When monoclinic Ge3Si13 (Cm) (+1% uniaxial strain along [100]) is calculated with DFT (PBE), the distance from silicon to the furthest atom in its first coordination sphere is 2.439 Å and the average lateral strain is -0.170 %. We ran DFT (PBE) on YScSi2O7 (C2) (-2% biaxial strain in the (001) plane) and found that its distance from silicon to the furthest atom in its first coordination sphere is 1.646 Å and its (001) out-of-plane strain is 2.091 %. We ran DFT (PBE) on monoclinic GeSi2N4 (Pm) (-2% uniaxial strain along [001]) and found that its distance from silicon to the furthest atom in its first coordination sphere is 1.788 Å and its average lateral strain is 0.590 %. We ran DFT (PBE) on CoNi3Si4 (Pmc21) (+1.6% biaxial strain in the (001) plane) and found that its distance from silicon to the furthest atom in its first coordination sphere is 2.654 Å and its (001) out-of-plane strain is -1.569 %. We ran DFT (r2SCAN) on monoclinic SnGe2Si3N8 (Pm) (at 5 GPa) and found that its distance from silicon to the furthest atom in its first coordination sphere is 1.793 Å and its (V − V0)/V0 is -2.939 %. We ran DFT (PBE) on monoclinic HfNiGeSi (Pm) (+1.2% biaxial strain in the (001) plane) and found that its distance from silicon to the furthest atom in its first coordination sphere is 2.452 Å and its (001) out-of-plane strain is -1.145 %. When orthorhombic Ge5Si (Imm2) (-3% uniaxial strain along [100]) is calculated with DFT (PBEsol), the distance from silicon to the furthest atom in its first coordination sphere is 2.404 Å and the average lateral strain is 0.629 %. We ran DFT (r2SCAN) on monoclinic TaW3GeSi7 (Cm) (+3% uniaxial strain along [010]) and found that its distance from silicon to the furthest atom in its first coordination sphere is 2.710 Å and its average lateral strain is -0.721 %. When orthorhombic MoZr2TiSi8 (Amm2) is calculated with DFT (r2SCAN), the distance from silicon to the furthest atom in its first coordination sphere is 3.123 Å. When IrPt2NiSi4 (Pm) (+1.5% biaxial strain in the (100) plane) is calculated with DFT (PBE), the distance from silicon to the furthest atom in its first coordination sphere is 2.814 Å and the (100) out-of-plane strain is -1.041 %. We ran DFT (PBEsol) on Ge2Si (C2/m) (-0.5% biaxial strain in the (001) plane) and found that its distance from silicon to the furthest atom in its first coordination sphere is 2.407 Å and its (001) out-of-plane strain is 0.318 %. We ran DFT (PBEsol) on orthorhombic ZrPtSi2 (Pmn21) (-1.2% biaxial strain in the (001) plane) and found that its distance from silicon to the furthest atom in its first coordination sphere is 2.900 Å and its (001) out-of-plane strain is 1.266 %. When monoclinic Co4HfZrSi4 (C2/m) (+1% biaxial strain in the (100) plane) is calculated with DFT (PBE), the distance from silicon to the furthest atom in its first coordination sphere is 2.338 Å and the (100) out-of-plane strain is -0.788 %. When monoclinic TaVSi4 (P2) (-1% biaxial strain in the (100) plane) is calculated with DFT (LDA), the distance from silicon to the furthest atom in its first coordination sphere is 3.199 Å and the (100) out-of-plane strain is 0.441 %. We ran DFT (r2SCAN) on orthorhombic Ge3Si3N8 (Imm2) and found that its distance from silicon to the furthest atom in its first coordination sphere is 1.935 Å. When orthorhombic K2BaSi4 (Ima2) (+1.6% uniaxial strain along [010]) is calculated with DFT (PBE), the distance from silicon to the furthest atom in its first coordination sphere is 2.469 Å and the average lateral strain is -0.541 %. We ran DFT (PBE) on monoclinic SnSi11 (Cm) (-1.5% uniaxial strain along [001]) and found that its distance from silicon to the furthest atom in its first coordination sphere is 2.559 Å and its average lateral strain is 0.304 %. We ran DFT (PBEsol) on Ti4Si3Ge (Pmmm) (+1% biaxial strain in the (010) plane) and found that its distance from silicon to the furthest atom in its first coordination sphere is 2.857 Å and its (010) out-of-plane strain is -1.261 %. When C54 titanium disilicide (Fddd) (at 3 GPa) is calculated with DFT (r2SCAN), the distance from silicon to the furthest atom in its first coordination sphere is 2.771 Å and the (V − V0)/V0 is -1.940 %. We ran DFT (PBE) on FeB-type titanium monosilicide (-3.6% uniaxial strain along [010]) and found that its distance from silicon to the furthest atom in its first coordination sphere is 2.812 Å and its average lateral strain is 1.166 %. We ran DFT (PBEsol) on Pb3Si5 (Amm2) and found that its distance from silicon to the furthest atom in its first coordination sphere is 2.740 Å. We ran DFT (r2SCAN) on monoclinic titanium orthosilicate (TiSiO4) (C2) (+1.5% uniaxial strain along [001]) and found that its distance from silicon to the furthest atom in its first coordination sphere is 1.617 Å and its average lateral strain is 0.430 %. We ran DFT (PBEsol) on orthorhombic platinum silicide (Pnma) and found that its distance from silicon to the furthest atom in its first coordination sphere is 2.858 Å. We ran DFT (PBEsol) on monoclinic Ti8Si5Ge3 (P2/m) (+3% uniaxial strain along [001]) and found that its distance from silicon to the furthest atom in its first coordination sphere is 3.040 Å and its average lateral strain is -1.078 %. When RuCo2PdSi8 (Pmmm) (at 4 GPa) is calculated with DFT (PBEsol), the distance from silicon to the furthest atom in its first coordination sphere is 2.670 Å and the (V − V0)/V0 is -2.253 %. When SnSi2O6 (C2) (-1.6% biaxial strain in the (001) plane) is calculated with DFT (PBEsol), the distance from silicon to the furthest atom in its first coordination sphere is 1.639 Å and the (001) out-of-plane strain is 0.669 %. When monoclinic FeNiSi2 (P21) (+1% uniaxial strain along [100]) is calculated with DFT (PBE), the distance from silicon to the furthest atom in its first coordination sphere is 2.825 Å and the average lateral strain is -0.282 %. We ran DFT (PBE) on monoclinic Ge3SiO8 (P2) (+4.5% uniaxial strain along [100]) and found that its distance from silicon to the furthest atom in its first coordination sphere is 1.874 Å and its average lateral strain is -1.043 %. We ran DFT (r2SCAN) on monoclinic W2GeSi3 (Cm) (+1% uniaxial strain along [001]) and found that its distance from silicon to the furthest atom in its first coordination sphere is 2.688 Å and its average lateral strain is -0.186 %. When ZrTiSi4 (F222) (+1.6% biaxial strain in the (001) plane) is calculated with DFT (PBE), the distance from silicon to the furthest atom in its first coordination sphere is 3.347 Å and the (001) out-of-plane strain is -0.551 %. We ran DFT (PBEsol) on orthorhombic HfTi3Si8 (Amm2) and found that its distance from silicon to the furthest atom in its first coordination sphere is 3.116 Å. We ran DFT (PBE) on monoclinic ZrTiV2Co4Si4 (Pm) (+2% biaxial strain in the (001) plane) and found that its distance from silicon to the furthest atom in its first coordination sphere is 2.743 Å and its (001) out-of-plane strain is -1.523 %.